DFT results

According to r2SCAN on HSE06 geometries, an interstitial platinum atom (Pt<sub>i</sub>) in β-silicon nitride (space group P6<sub>3</sub>/m, hexagonal) (charge -1, spin 1/2, about C3h symmetry, nucleus: N with 3 Si at 1.73 to 1.74 Å, 5.99 Å from the atom with the most spin, mean of 6 alike) (remark: this charge is never the stable one; in a test radical the isotropic part was over 25% off the all-electron value) has an a<sub>iso</sub>(¹⁴N) of 0.87 MHz and a dipolar hyperfine coupling T of ¹⁴N (A∥ = A<sub>iso</sub> + 2T) of 0.09 MHz. At the PBEsol on HSE06 geometries level, N on O's site in bixbyite In2O3 (space group Ia-3) (charge 0, spin 1/2, about C1 symmetry, nucleus: N with 4 In at 2.13 to 2.48 Å, part of the defect and with the most spin) shows an a<sub>iso</sub>(¹⁴N) of 19.8 MHz, a dipolar hyperfine coupling T of ¹⁴N (A∥ = A<sub>iso</sub> + 2T) of 31.5 MHz, a ¹⁴N quadrupole coupling constant e²qQ/h of 4.53 MHz and a site spin magnetisation (Voronoi-cell integration) of 0.725 electrons. At the HSE level, a sodium substitutional on gallium (Na<sub>Ga</sub>) in GaN (gallium nitride) (charge +1, spin 3/2, about C3v symmetry, nucleus: N with 3 Ga at 1.90 to 1.91 Å and 1 Na at 2.22 Å, 3.55 Å from the atom with the most spin) shows an a<sub>iso</sub>(¹⁴N) of 5.39 MHz, a dipolar hyperfine coupling T of ¹⁴N (A∥ = A<sub>iso</sub> + 2T) of 3.82 MHz, a ¹⁴N quadrupole coupling constant e²qQ/h of -0.26 MHz, a nuclear quadrupole coupling asymmetry η of 0.00, a site spin magnetisation (Voronoi-cell integration) of 0.242 electrons and a s-orbital spin population in the atom's PAW sphere of 0.009 electrons. According to r2SCAN on HSE06 geometries, Cl on N's site in wurtzite AlN (space group P63mc) (charge -1, spin 1/2, about Cs symmetry, nucleus: N with 4 Al at 1.87 to 1.92 Å, 3.65 Å from the atom with the most spin, mean of 2 alike) (remark: in a test radical the isotropic part was over 25% off the all-electron value) has an a<sub>iso</sub>(¹⁴N) of 16.2 MHz and a dipolar hyperfine coupling T of ¹⁴N (A∥ = A<sub>iso</sub> + 2T) of 1.30 MHz. At the HSE level, a vacancy–vacancy defect pair (V<sub>N</sub>–V<sub>B</sub>) in BN (boron nitride) (space group F-43m, cubic) (charge +2, spin 1, about C3v symmetry, nucleus: N with 4 B at 1.56 to 1.58 Å, 2.47 Å from the atom with the most spin, mean of 6 alike) shows an a<sub>iso</sub>(¹⁴N) of 2.89 MHz, a dipolar hyperfine coupling T of ¹⁴N (A∥ = A<sub>iso</sub> + 2T) of 1.13 MHz, a ¹⁴N quadrupole coupling constant e²qQ/h of 0.28 MHz, a nuclear quadrupole coupling asymmetry η of 0.12, a site spin magnetisation (Voronoi-cell integration) of 0.034 electrons and a s-orbital spin population in the atom's PAW sphere of 0.002 electrons. According to DD-PBE0 on HSE06 geometries, a nitrogen–nitrogen defect pair (N<sub>O</sub>–N<sub>O</sub>) in ZnO (zinc oxide) (charge +1, spin 1/2, about C1 symmetry, nucleus: N with 1 N at 1.18 Å and 2 Zn at 2.10 to 2.11 Å, part of the defect, 1.18 Å from the atom with the most spin) (remark: this charge is never the stable one) has an a<sub>iso</sub>(¹⁴N) of 4.95 MHz, a dipolar hyperfine coupling T of ¹⁴N (A∥ = A<sub>iso</sub> + 2T) of 21.1 MHz, a ¹⁴N quadrupole coupling constant e²qQ/h of 4.92 MHz and a site spin magnetisation (Voronoi-cell integration) of 0.350 electrons. At the HSE level, a nitrogen–aluminum defect pair (N<sub>O</sub>–Al<sub>Ga</sub>) in InGaZnO<sub>4</sub> (IGZO) (space group P2/m, monoclinic) (Ga and Zn ordered in rows, charge +2, spin 1/2, on the O site with 2 Ga and 2 Zn at a mean 1.99 Å, about Cs symmetry, nucleus: N with 1 O at 1.37 Å, 1 Al at 1.85 Å and 2 Zn at 2.11 to 2.12 Å, part of the defect and with the most spin) shows an a<sub>iso</sub>(¹⁴N) of 18.0 MHz, a dipolar hyperfine coupling T of ¹⁴N (A∥ = A<sub>iso</sub> + 2T) of 28.2 MHz, a ¹⁴N quadrupole coupling constant e²qQ/h of -6.44 MHz, a nuclear quadrupole coupling asymmetry η of 0.62, a site spin magnetisation (Voronoi-cell integration) of 0.520 electrons and a s-orbital spin population in the atom's PAW sphere of 0.013 electrons. According to PBEsol on HSE06 geometries, a nitrogen–fluorine defect pair (N<sub>C</sub>–F<sub>C</sub>) in 4H-silicon carbide (4H polytype, charge +1, spin 1/2, on the hexagonal site of C and the quasi-cubic site of C, about C1 symmetry, nucleus: N with 4 Si at 1.83 to 1.94 Å, part of the defect, 3.95 Å from the atom with the most spin) (remark: this charge is never the stable one) has an a<sub>iso</sub>(¹⁴N) of -0.02 MHz, a dipolar hyperfine coupling T of ¹⁴N (A∥ = A<sub>iso</sub> + 2T) of 0.11 MHz, a ¹⁴N quadrupole coupling constant e²qQ/h of -1.04 MHz and a site spin magnetisation (Voronoi-cell integration) of 0.003 electrons. At the HSE level, a silicon monovacancy (V<sub>Si</sub>) in sinoite (disilicon dinitride oxide) (charge +1, spin 1/2, about C1 symmetry, nucleus: N with 3 Si at 1.72 Å, 2.77 Å from the atom with the most spin) (remark: the state is in doubt) shows an a<sub>iso</sub>(¹⁴N) of -0.13 MHz, a dipolar hyperfine coupling T of ¹⁴N (A∥ = A<sub>iso</sub> + 2T) of 0.75 MHz, a ¹⁴N quadrupole coupling constant e²qQ/h of -2.03 MHz, a nuclear quadrupole coupling asymmetry η of 0.02, a site spin magnetisation (Voronoi-cell integration) of 0.011 electrons and a p-orbital spin population in the atom's PAW sphere of 0.009 electrons. At the HSE level, a nitrogen–carbon defect pair (N<sub>i</sub>–C<sub>i</sub>) in Si (silicon) (charge 0, spin 1/2, about Cs symmetry, nucleus: N with 3 Si at 1.72 to 1.77 Å, part of the defect, 2.56 Å from the atom with the most spin) shows an a<sub>iso</sub>(¹⁴N) of -1.05 MHz, a dipolar hyperfine coupling T of ¹⁴N (A∥ = A<sub>iso</sub> + 2T) of 0.21 MHz, a ¹⁴N quadrupole coupling constant e²qQ/h of -1.92 MHz, a nuclear quadrupole coupling asymmetry η of 0.47, a site spin magnetisation (Voronoi-cell integration) of -0.002 electrons and a p-orbital spin population in the atom's PAW sphere of -0.003 electrons. According to DD-PBE0 on HSE06 geometries, a nitrogen substitutional on oxygen (N<sub>O</sub>) in A-lanthanum oxide (charge 0, spin 1/2, on the O site with 6 La at a mean 2.73 Å, about D3d symmetry, nucleus: N with 6 La at 2.76 to 2.77 Å and 6 O at 3.14 to 3.15 Å, part of the defect and with the most spin) has an a<sub>iso</sub>(¹⁴N) of 12.0 MHz, a dipolar hyperfine coupling T of ¹⁴N (A∥ = A<sub>iso</sub> + 2T) of 35.6 MHz, a ¹⁴N quadrupole coupling constant e²qQ/h of 6.27 MHz and a site spin magnetisation (Voronoi-cell integration) of 0.896 electrons. At the PBEsol on HSE06 geometries level, N on O's site next to N on O's site in α-quartz SiO2 (space group P3221) (charge +1, spin 1/2, about C1 symmetry, nucleus: N with 1 N at 1.38 Å and 2 Si at 1.81 to 1.87 Å, part of the defect and with the most spin) shows an a<sub>iso</sub>(¹⁴N) of 12.2 MHz, a dipolar hyperfine coupling T of ¹⁴N (A∥ = A<sub>iso</sub> + 2T) of 22.7 MHz, a ¹⁴N quadrupole coupling constant e²qQ/h of 3.82 MHz and a site spin magnetisation (Voronoi-cell integration) of 0.432 electrons.